DFT results

r2SCAN+rVV10 gives the reaction Ru(tmm)(CO)3 → C7H5O3Ru* + H* (by C-H scission; Ru(tmm)(CO)3 = tricarbonyl(trimethylenemethane)ruthenium) at a full inhibitor layer of 1-octanethiol (bound by OctSH → C8H17S* + ½ H2; 5.7 per nm²) on Ru(0001) (clean surface) (1.57 nm² cell) (remark: not checked against measurements; from a constrained structure, not a true saddle; the inhibitors move aside, over an unknown barrier) an E_TS relative to the separated reactants of 4.74 eV, an activation barrier relative to the adsorbed state of 5.06 eV and an E_TS(inhibited) − E_TS(uninhibited), each at its best site of 8.37 eV.
rev-vdW-DF2//r2SCAN+rVV10 predicts that the reaction SiMe2(nOct)(NMe2) → SiMe2(nOct)* + NMe2* (SiMe2(nOct)(NMe2) = (dimethylamino)dimethyl(octyl)silane) on OH-terminated amorphous HfO2 (6.7 OH nm⁻²) (2.39 nm² cell) (remark: r2SCAN+rVV10 missed its lab check on barriers; one patch of a glass that a learned potential made) has an E_TS relative to the separated reactants of 0.00 eV.
rev-vdW-DF2//r2SCAN+rVV10 predicts that the reaction Mo(CO)6 → Mo(CO)6* (between the inhibitors) at a full inhibitor layer of (dimethylamino)dimethyl(octyl)silane (bound by SiMe2(nOct)(NMe2) → SiC11H26N* + CH3*; 1.3 per nm²) on W(110) (clean surface) (1.48 nm² cell) (remark: not checked against measurements; the inhibitors move aside, over an unknown barrier; the top may be a constrained point on the way into the layer) has an E_TS relative to the separated reactants of 0.08 eV and an activation barrier relative to the adsorbed state of 0.64 eV.
rev-vdW-DF2//r2SCAN+rVV10 predicts that the reaction Ru(EtCp)2 → C14H17Ru* + H* (by C-H scission; Ru(EtCp)2 = bis(ethylcyclopentadienyl)ruthenium) on Cu(100) (clean surface) (1.01 nm² cell) (remark: r2SCAN+rVV10 missed its lab check on barriers) has an E_TS relative to the separated reactants of 0.29 eV.
optB88-vdW//r2SCAN+rVV10 predicts that the reaction Mo(cht)(CO)3 → C10H7MoO3* + H* (by C-H scission, on the surface's metal atoms; Mo(cht)(CO)3 = tricarbonyl(cycloheptatriene)molybdenum) at a full inhibitor layer of acetylacetone (enol) (bound by Hacac → C5H7O2* + ½ H2; 3.4 per nm²), less one molecule per cell, on bare TiN(100) (1.78 nm² cell) (remark: not checked against measurements; an unconfirmed saddle) has an E_TS relative to the separated reactants of 1.51 eV, an activation barrier relative to the adsorbed state of 2.20 eV and an E_TS(inhibited) − E_TS(uninhibited), each at its best site of 1.97 eV.
HSE06-D3(BJ)//r2SCAN+rVV10 predicts that the reaction O-[C3H9Si]* + TiBr4 → O-TiBr3* + [C3H9Si]Br at a full inhibitor layer of (dimethylamino)trimethylsilane (bound by SiMe3(NMe2) + H* → SiC3H9* + C2H7N; 2.8 per nm²) on OH-terminated amorphous SiO2 (4.1 OH nm⁻²) (1.45 nm² cell) (remark: not checked against measurements; one patch of a glass that a learned potential made; the slab has a lower form) has an E_TS relative to the separated reactants of 1.35 eV, an activation barrier relative to the adsorbed state of 2.03 eV, a reaction energy with the products still adsorbed, referenced to the separated reactants of -0.22 eV and a reaction energy from the separated reactants to the separated products of -0.34 eV.
r2SCAN+rVV10 gives the reaction [C8H18O3P]* + Mo(CO)6 → [C8H18O3P]Mo(CO)5* + CO at a full inhibitor layer of octylphosphonic acid (bound by OctPO3H2 → OctPO3H2*; 4.5 per nm²), less one molecule per cell, on OH-terminated amorphous Al2O3 (7.2 OH nm⁻²) (1.11 nm² cell) (remark: not checked against measurements; one patch of a glass that a learned potential made; the reference layer relaxed to a lower form; the slab has a lower form) an E_TS relative to the separated reactants of 1.05 eV, an activation barrier relative to the adsorbed state of 1.66 eV, a reaction energy with the products still adsorbed, referenced to the separated reactants of 0.91 eV and a reaction energy from the separated reactants to the separated products of 0.29 eV.
optB88-vdW//r2SCAN+rVV10 predicts that the reaction Ru(EtCp)(dmpd) → Ru(EtCp)* + dmpd* (Ru(EtCp)(dmpd) = (2,4-dimethylpentadienyl)(ethylcyclopentadienyl)ruthenium) on Co(0001) (clean surface) (0.84 nm² cell) (remark: r2SCAN+rVV10 missed its lab check on barriers; crowded by its periodic images) has an E_TS relative to the separated reactants of -0.60 eV.